Q: What does SCAN+rVV10 give for BiSbIn2O6 [Pmn21] (+2% uniaxial strain along [001], other dimensions held)?
A: The calculated VBM–CBM gap is 2.3 eV.

Task: estimate the mTASK result for tetragonal ordered Cd0.8Zn0.2S0.8Te0.2 [I-4m2].
Answer: calculated VBM–CBM gap 2.0 eV

Q: What does LDA give for Ca4AsSeSCl [I-4m2] (+0.5% uniaxial strain along [100])?
A: The calculated VBM–CBM gap is 1.3 eV.

Q: What does DSH give for B4PAsSb2 [R3m] (+1% uniaxial strain along [11-20], other dimensions held)?
A: The calculated VBM–CBM gap is 1.0 eV.

Q: What does GGA-PBEsol give for monoclinic Ba2Sr2AsSbBr2 [P2/m]?
A: The calculated VBM–CBM gap is 0.8 eV.

Q: What does WC give for tetragonal ordered Cd0.4Zn0.6Se [I-4m2]?
A: The calculated VBM–CBM gap is 0.9 eV.

Task: estimate the SCAN+rVV10 result for BaY3Pd [Pm-3m].
Answer: calculated VBM–CBM gap 0.0 eV

Task: estimate the r²SCAN result for rhombohedral TiNb2B6 [R-3m].
Answer: calculated VBM–CBM gap 0.0 eV

Task: estimate the WC result for cubic Ba2ZrPbO6 [Fm-3m] (uniaxial strain ε = -1% along [111]).
Answer: calculated VBM–CBM gap 2.4 eV

Q: What does HSE06 give for orthorhombic Na2PtSe2 [Cmc2_1] (uniaxial strain ε = -1.2% along [010])?
A: The calculated VBM–CBM gap is 1.8 eV.

Task: estimate the r²SCAN result for CsRbCaBrI3 [Imm2] (on the lattice of CsRbCaClI3).
Answer: calculated VBM–CBM gap 4.6 eV

Q: What does B3PW91 give for rhombohedral dilanthanum triselenide (La2Se3) [R-3c]?
A: The calculated VBM–CBM gap is 3.6 eV.
In the lab, La2Se3 (I-43d) shows a band gap of 2.3 eV.